Simulation summary

aqueous conversion of [Y(NH2O)(H2O)6]²⁺ (dodecahedral, singlet, ligand bound by 1 O on N and 1 amine N) to [Y(NH2OH)(OH)(H2O)6]²⁺ (square antiprismatic, singlet, ligand bound by 1 O on N, protonated at amine N), balanced by liquid water; ligand, in any protonation state: hydroxylamine
functional: ωB97M-V/SMD//B3LYP-D4 with 12 explicit outer waters and a learned potential's vibrations
remark: not checked against measurements; unsure by about 10 kJ/mol
standard-state Gibbs free energy change (25 °C): 11.0 kJ/mol

aqueous conversion of [Bi(C2H3N3)2(H2O)6]³⁺ (square antiprismatic, singlet, ligand bound by 2 ring N, protonated at ring N ×2) to [Bi(C2H3N3)2(H2O)7]³⁺ (capped square antiprismatic, singlet, ligand bound by 2 ring N, protonated at ring N ×2), balanced by liquid water; ligand, in any protonation state: 1,2,4-triazole
functional: PBE0-D3(BJ)/SMD//B3LYP-D4 with no outer waters
remark: not checked against measurements
standard-state Gibbs free energy change (25 °C): 11.5 kJ/mol

aqueous conversion of [Ru(H2PO4)2(OH)(H2O)3] (octahedral, doublet, ligand bound by 2 phosphoryl O, protonated at phosphoryl O ×4) to [Ru(HPO4)(H2PO4)(H2O)4] (octahedral, doublet, ligand bound by 2 phosphoryl O, protonated at phosphoryl O ×3), balanced by liquid water; ligand, in any protonation state: phosphate
functional: ωB97M-V/SMD//B3LYP-D4 with no outer waters
remark: not checked against measurements
standard-state Gibbs free energy change (25 °C): 8.6 kJ/mol

aqueous conversion of [Ti(H2PO4)(H2O)5]²⁺ (octahedral, doublet, ligand bound by 1 phosphoryl O, protonated at phosphoryl O ×2) to [Ti(H2PO4)(H2O)6]²⁺ (pentagonal bipyramidal, doublet, ligand bound by 1 phosphoryl O, protonated at phosphoryl O ×2), balanced by liquid water; ligand, in any protonation state: phosphate
functional: ωB97M-V/SMD//B3LYP-D4 with 12 explicit outer waters and a learned potential's vibrations
remark: not checked against measurements; unsure by about 10 kJ/mol
standard-state Gibbs free energy change (25 °C): 24.0 kJ/mol

aqueous conversion of [Ba(NO3)(H2O)8]⁺ (capped square antiprismatic, singlet, ligand bound by 1 O) to [Ba(NO3)(H2O)7]⁺ (capped square antiprismatic, singlet, ligand bound by 2 O), balanced by liquid water; ligand, in any protonation state: nitrate
functional: LC-ωPBE-D3(BJ)/SMD//B3LYP-D4 with no outer waters
remark: not checked against measurements
standard-state Gibbs free energy change (25 °C): -17.8 kJ/mol

aqueous conversion of [MoO(C2H3O2)(OH)2(H2O)2] (distorted octahedral, doublet, ligand bound by 1 carboxyl O) to [MoO(C2H3O2)(OH)2(H2O)] (square pyramidal, doublet, ligand bound by 1 carboxyl O), balanced by liquid water; ligand, in any protonation state: acetate
functional: PBE0-D3(BJ)/SMD//B3LYP-D4 with no outer waters
remark: not checked against measurements
standard-state Gibbs free energy change (25 °C): -14.4 kJ/mol

aqueous conversion of [Fe(C2H4NO2)(OH)(H2O)3] (octahedral, quintet, ligand bound by 1 amine N and 1 carboxyl O) to [Fe(C2H4NO2)(OH)(H2O)] (tetrahedral, quintet, ligand bound by 1 amine N and 1 carboxyl O), balanced by liquid water; ligand, in any protonation state: glycinate
functional: LC-ωPBE-D3(BJ)/SMD//B3LYP-D4 with no outer waters
remark: not checked against measurements
standard-state Gibbs free energy change (25 °C): -5.7 kJ/mol

aqueous conversion of [Sc(H3SiO4)(OH)(H2O)4]⁺ (octahedral, singlet, ligand bound by 1 O, protonated at O ×3) to [Sc(H3SiO4)(OH)(H2O)5]⁺ (pentagonal bipyramidal, singlet, ligand bound by 1 O, protonated at O ×3), balanced by liquid water; ligand, in any protonation state: silicate
functional: ωB97M-V/SMD//B3LYP-D4 with no outer waters
remark: not checked against measurements; a structure keeps a stray imaginary mode
standard-state Gibbs free energy change (25 °C): 16.4 kJ/mol

aqueous conversion of [La(C4H5O6)(H2O)7]²⁺ (square antiprismatic, singlet, ligand bound by 1 carboxyl O, protonated at alcohol O ×2 and carboxyl O) to [La(C4H5O6)(H2O)6]²⁺ (dodecahedral, singlet, ligand bound by 1 alcohol OH and 1 carboxyl O, protonated at alcohol O, carboxyl O and coordinated alcohol O), balanced by liquid water; ligand, in any protonation state: L-tartrate
functional: ωB97M-V/SMD//B3LYP-D4 with no outer waters
remark: not checked against measurements
standard-state Gibbs free energy change (25 °C): -7.2 kJ/mol

aqueous conversion of [WO(C6H4O2)2(OH)]⁻ (distorted octahedral, singlet, ligand bound by 4 phenolic O) to [WO2(C6H4O2)(C6H6O2)(OH)]⁻ (octahedral, singlet, ligand bound by 2 phenolic O and 1 phenolic OH, protonated at coordinated phenolic O and phenolic O), balanced by liquid water; ligand, in any protonation state: catecholate
functional: r2SCAN-D4/SMD//B3LYP-D4 with no outer waters
remark: not checked against measurements
standard-state Gibbs free energy change (25 °C): 32.1 kJ/mol

the aqueous conversion of [Hf(C6H5O3)(OH)3(H2O)] (distorted octahedral, singlet, ligand bound by 1 carbonyl O and 1 phenolic O) to [Hf(C6H5O3)(OH)3(H2O)2] (pentagonal bipyramidal, singlet, ligand bound by 1 carbonyl O and 1 phenolic O), balanced by liquid water; ligand, in any protonation state: maltolate
functional: r2SCAN-D4/SMD//B3LYP-D4 with no outer waters
remark: not checked against measurements
standard-state Gibbs free energy change (25 °C): 23.1 kJ/mol

aqueous conversion of [Hg(C2O4)(OH)(H2O)]⁻ (distorted seesaw, singlet, ligand bound by 2 carboxyl O) to [Hg(C2O4)(OH)]⁻ (T-shaped, singlet, ligand bound by 2 carboxyl O), balanced by liquid water; ligand, in any protonation state: oxalate
functional: LC-ωPBE-D3(BJ)/SMD//B3LYP-D4 with no outer waters
remark: not checked against measurements
standard-state Gibbs free energy change (25 °C): -8.7 kJ/mol

aqueous conversion of [Sr(NH2OH)(OH)(H2O)6]⁺ (dodecahedral, singlet, ligand bound by 1 amine N, protonated at O on N) to [Sr(NH2O)(H2O)7]⁺ (dodecahedral, singlet, ligand bound by 1 O on N), balanced by liquid water; ligand, in any protonation state: hydroxylamine
functional: LC-ωPBE-D3(BJ)/SMD//B3LYP-D4 with no outer waters
remark: not checked against measurements
standard-state Gibbs free energy change (25 °C): 13.4 kJ/mol

the aqueous conversion of [Co(C2H3O2)3(H2O)3]⁻ (octahedral, quartet, ligand bound by 3 carboxyl O) to [Co(C2H3O2)3(H2O)]⁻ (octahedral, quartet, ligand bound by 5 carboxyl O), balanced by liquid water; ligand, in any protonation state: acetate
functional: r2SCAN-D4/SMD//B3LYP-D4 with no outer waters
remark: not checked against measurements
standard-state Gibbs free energy change (25 °C): -7.8 kJ/mol

aqueous conversion of [Sn(H2PO4)2(OH)2(H2O)2] (octahedral, singlet, ligand bound by 2 phosphoryl O, protonated at phosphoryl O ×4) to [Sn(H2PO4)(H3PO4)(OH)3(H2O)] (octahedral, singlet, ligand bound by 2 phosphoryl O, protonated at phosphoryl O ×5), balanced by liquid water; ligand, in any protonation state: phosphate
functional: LC-ωPBE-D3(BJ)/SMD//B3LYP-D4 with no outer waters
remark: not checked against measurements
standard-state Gibbs free energy change (25 °C): 5.3 kJ/mol

the aqueous conversion of [Ce(C4H4O6)(OH)(H2O)4]⁺ (dodecahedral, singlet, ligand bound by 1 alcohol OH and 2 carboxyl O, protonated at alcohol O and coordinated alcohol O) to [Ce(C4H4O6)(OH)(H2O)5]⁺ (dodecahedral, singlet, ligand bound by 1 alcohol O and 1 carboxyl O, protonated at alcohol O and carboxyl O), balanced by liquid water; ligand, in any protonation state: L-tartrate
functional: ωB97M-V/SMD//B3LYP-D4 with no outer waters
remark: not checked against measurements
standard-state Gibbs free energy change (25 °C): 14.0 kJ/mol